DFT results

47.5ZrO2·42TiO2·10.5Nb2O5 glass / r2SCAN+rVV10 (remark: a learned potential made the glass) / harmonic heat capacity (100 K): 0.198 J/(g K) / harmonic heat capacity (150 K): 0.315 J/(g K) / harmonic heat capacity (200 K): 0.407 J/(g K) / harmonic heat capacity (250 K): 0.476 J/(g K) / harmonic heat capacity (300 K): 0.527 J/(g K) / harmonic heat capacity (400 K): 0.592 J/(g K)
Si0.95Al0.05O1.136N0.559 glass / r2SCAN+rVV10 (remark: a learned potential made the glass) / harmonic heat capacity (500 K): 0.967 J/(g K) / harmonic heat capacity (600 K): 1.03 J/(g K)
Si0.87Mg0.13O0.478N0.928 glass / r2SCAN+rVV10 (remark: a learned potential made the glass) / harmonic heat capacity (500 K): 0.973 J/(g K) / harmonic heat capacity (600 K): 1.04 J/(g K)
B69N10H21 glass (at.%, density 1.824 g/cm³) / r2SCAN+rVV10 (remark: a learned potential made the glass; the alloy has partly unmixed) / harmonic heat capacity (100 K): 0.196 J/(g K) / harmonic heat capacity (150 K): 0.419 J/(g K) / harmonic heat capacity (200 K): 0.678 J/(g K) / harmonic heat capacity (250 K): 0.937 J/(g K) / harmonic heat capacity (300 K): 1.17 J/(g K) / harmonic heat capacity (400 K): 1.55 J/(g K)
Ge20As46Se34 glass / r2SCAN+rVV10 (remark: a learned potential made the glass) / harmonic heat capacity (500 K): 0.322 J/(g K) / harmonic heat capacity (600 K): 0.324 J/(g K)
amorphous Sb24Ge10Se66 / r2SCAN+rVV10 (remark: a learned potential made the glass) / harmonic heat capacity (100 K): 0.206 J/(g K) / harmonic heat capacity (150 K): 0.240 J/(g K) / harmonic heat capacity (200 K): 0.256 J/(g K) / harmonic heat capacity (250 K): 0.265 J/(g K) / harmonic heat capacity (300 K): 0.269 J/(g K) / harmonic heat capacity (400 K): 0.275 J/(g K)
Ge25As10Se65 glass / r2SCAN+rVV10 (remark: a learned potential made the glass) / harmonic heat capacity (100 K): 0.217 J/(g K) / harmonic heat capacity (150 K): 0.262 J/(g K) / harmonic heat capacity (200 K): 0.285 J/(g K) / harmonic heat capacity (250 K): 0.298 J/(g K) / harmonic heat capacity (300 K): 0.305 J/(g K) / harmonic heat capacity (400 K): 0.313 J/(g K)
glassy W61Ni39 / r²SCAN (remark: a learned potential made the glass; some cells are partly ordered) / harmonic heat capacity (500 K): 0.181 J/(g K) / harmonic heat capacity (600 K): 0.182 J/(g K)
24Y2O3-21Al2O3-55SiO2 glass (mol%) / r2SCAN+rVV10 (remark: a learned potential made the glass) / harmonic heat capacity (500 K): 0.746 J/(g K) / harmonic heat capacity (600 K): 0.784 J/(g K)
69.3ZnO·22.2In2O3·8.5Al2O3 glass / r2SCAN+rVV10 (remark: a learned potential made the glass) / harmonic heat capacity (100 K): 0.204 J/(g K) / harmonic heat capacity (150 K): 0.294 J/(g K) / harmonic heat capacity (200 K): 0.363 J/(g K) / harmonic heat capacity (250 K): 0.413 J/(g K) / harmonic heat capacity (300 K): 0.449 J/(g K) / harmonic heat capacity (400 K): 0.495 J/(g K)
63.3In2O3-13SnO2-23.7ZnO glass (mol%) / r2SCAN+rVV10 (remark: a learned potential made the glass) / harmonic heat capacity (500 K): 0.428 J/(g K) / harmonic heat capacity (600 K): 0.439 J/(g K)
glassy Co75Cr5B20 / r²SCAN (remark: a learned potential made the glass) / harmonic heat capacity (500 K): 0.481 J/(g K) / harmonic heat capacity (600 K): 0.489 J/(g K)
amorphous In50Ga35Zn9Al6 oxide / r2SCAN+rVV10 (remark: a learned potential made the glass) / harmonic heat capacity (100 K): 0.186 J/(g K) / harmonic heat capacity (150 K): 0.269 J/(g K) / harmonic heat capacity (200 K): 0.334 J/(g K) / harmonic heat capacity (250 K): 0.382 J/(g K) / harmonic heat capacity (300 K): 0.417 J/(g K) / harmonic heat capacity (400 K): 0.462 J/(g K)
amorphous Sb5Se61S34 / r2SCAN+rVV10 (remark: a learned potential made the glass) / harmonic heat capacity (100 K): 0.253 J/(g K) / harmonic heat capacity (150 K): 0.303 J/(g K) / harmonic heat capacity (200 K): 0.330 J/(g K) / harmonic heat capacity (250 K): 0.346 J/(g K) / harmonic heat capacity (300 K): 0.356 J/(g K) / harmonic heat capacity (400 K): 0.367 J/(g K)
Si0.53Mg0.47O0.718N0.541 glass / r2SCAN+rVV10 (remark: a learned potential made the glass) / harmonic heat capacity (100 K): 0.245 J/(g K) / harmonic heat capacity (150 K): 0.420 J/(g K) / harmonic heat capacity (200 K): 0.569 J/(g K) / harmonic heat capacity (250 K): 0.690 J/(g K) / harmonic heat capacity (300 K): 0.787 J/(g K) / harmonic heat capacity (400 K): 0.927 J/(g K)
73Al2O3·27Nb2O5 glass / r2SCAN+rVV10 (remark: a learned potential made the glass) / harmonic heat capacity (500 K): 0.801 J/(g K) / harmonic heat capacity (600 K): 0.840 J/(g K)
In19Ge13Se68 glass / r2SCAN+rVV10 (remark: a learned potential made the glass) / harmonic heat capacity (100 K): 0.208 J/(g K) / harmonic heat capacity (150 K): 0.246 J/(g K) / harmonic heat capacity (200 K): 0.264 J/(g K) / harmonic heat capacity (250 K): 0.274 J/(g K) / harmonic heat capacity (300 K): 0.280 J/(g K) / harmonic heat capacity (400 K): 0.286 J/(g K)
Hf0.85Al0.15O1.353N0.382 glass / r2SCAN+rVV10 (remark: a learned potential made the glass) / harmonic heat capacity (100 K): 0.116 J/(g K) / harmonic heat capacity (150 K): 0.171 J/(g K) / harmonic heat capacity (200 K): 0.217 J/(g K) / harmonic heat capacity (250 K): 0.251 J/(g K) / harmonic heat capacity (300 K): 0.277 J/(g K) / harmonic heat capacity (400 K): 0.311 J/(g K)
Si54H46 glass (at.%, density 1.704 g/cm³) / r2SCAN+rVV10 (remark: a learned potential made the glass) / harmonic heat capacity (100 K): 0.360 J/(g K) / harmonic heat capacity (150 K): 0.550 J/(g K) / harmonic heat capacity (200 K): 0.717 J/(g K) / harmonic heat capacity (250 K): 0.851 J/(g K) / harmonic heat capacity (300 K): 0.954 J/(g K) / harmonic heat capacity (400 K): 1.10 J/(g K)
Sb36Te42Se22 glass / r2SCAN+rVV10 (remark: a learned potential made the glass) / harmonic heat capacity (100 K): 0.179 J/(g K) / harmonic heat capacity (150 K): 0.198 J/(g K) / harmonic heat capacity (200 K): 0.206 J/(g K) / harmonic heat capacity (250 K): 0.210 J/(g K) / harmonic heat capacity (300 K): 0.212 J/(g K) / harmonic heat capacity (400 K): 0.214 J/(g K)
Ge37Si18Se45 glass / r2SCAN+rVV10 (remark: a learned potential made the glass) / harmonic heat capacity (500 K): 0.358 J/(g K) / harmonic heat capacity (600 K): 0.361 J/(g K)
As17Sb13Te26Se44 glass / r2SCAN+rVV10 (remark: a learned potential made the glass) / harmonic heat capacity (100 K): 0.199 J/(g K) / harmonic heat capacity (150 K): 0.227 J/(g K) / harmonic heat capacity (200 K): 0.239 J/(g K) / harmonic heat capacity (250 K): 0.246 J/(g K) / harmonic heat capacity (300 K): 0.249 J/(g K) / harmonic heat capacity (400 K): 0.253 J/(g K)
56Al2O3·44Nb2O5 glass / r2SCAN+rVV10 (remark: a learned potential made the glass) / harmonic heat capacity (500 K): 0.720 J/(g K) / harmonic heat capacity (600 K): 0.752 J/(g K)
37Al2O3·34.2BaO·21.9SiO2·6.8ZrO2 glass / r2SCAN+rVV10 (remark: a learned potential made the glass) / harmonic heat capacity (500 K): 0.642 J/(g K) / harmonic heat capacity (600 K): 0.672 J/(g K)
60.1HfO2·30.1SrO·3.6Al2O3·6.2ZrO2 glass / r2SCAN+rVV10 (remark: a learned potential made the glass) / harmonic heat capacity (500 K): 0.369 J/(g K) / harmonic heat capacity (600 K): 0.380 J/(g K)
B80N20 glass (density 2.949 g/cm³) / r2SCAN+rVV10 (remark: a learned potential made the glass; the glass is under strong stress) / harmonic heat capacity (500 K): 1.51 J/(g K) / harmonic heat capacity (600 K): 1.67 J/(g K)
Si50Te50 glass / r2SCAN+rVV10 (remark: a learned potential made the glass) / harmonic heat capacity (500 K): 0.307 J/(g K) / harmonic heat capacity (600 K): 0.311 J/(g K)
C81H19 glass (at.%, density 2.819 g/cm³) / r2SCAN+rVV10 (remark: a learned potential made the glass; the glass is under strong stress) / harmonic heat capacity (500 K): 1.32 J/(g K) / harmonic heat capacity (600 K): 1.54 J/(g K)
amorphous Co76Cr12P12 / r²SCAN (remark: a learned potential made the glass) / harmonic heat capacity (100 K): 0.239 J/(g K) / harmonic heat capacity (150 K): 0.327 J/(g K) / harmonic heat capacity (200 K): 0.373 J/(g K) / harmonic heat capacity (250 K): 0.399 J/(g K) / harmonic heat capacity (300 K): 0.415 J/(g K) / harmonic heat capacity (400 K): 0.432 J/(g K)
71.8SiO2·23.1La2O3·5.1Al2O3 glass / r2SCAN+rVV10 (remark: a learned potential made the glass) / harmonic heat capacity (500 K): 0.601 J/(g K) / harmonic heat capacity (600 K): 0.631 J/(g K)
amorphous Ge24Te44Se32 / r2SCAN+rVV10 (remark: a learned potential made the glass) / harmonic heat capacity (500 K): 0.249 J/(g K) / harmonic heat capacity (600 K): 0.250 J/(g K)
amorphous Si87Al13 oxynitride with 76% N / r2SCAN+rVV10 (remark: a learned potential made the glass) / harmonic heat capacity (500 K): 0.962 J/(g K) / harmonic heat capacity (600 K): 1.03 J/(g K)